First-principles data

At the transition-state theory on rev-vdW-DF2//r2SCAN+rVV10 (no better than guessing on published processes) level, the initial uptake of HfCl4 after the inhibitor isopropanol (100 Pa; a layer with a one-molecule gap in each cell wherever it stays) on clean W(110) surface versus an a-SiO2 surface with 4.1 OH groups per nm² (under 10 Pa of precursor) (remark: this method missed its lab check on sticking probabilities; first steps on ideal surfaces, not a film's selectivity; one patch of a glass that a learned potential made; the slab has a lower form; this approach missed its lab check on selectivity; uptake on SiO2 is rough; uptake on W(110) is rough) shows a log10 of the uptake selectivity for W(110) over SiO2 (ratio of rates) at 150 °C of 0.1, a log10 of the uptake selectivity for W(110) over SiO2 (ratio of rates) at 250 °C of 0.4 and a log10 of the uptake selectivity for W(110) over SiO2 (ratio of rates) at 350 °C of 0.5.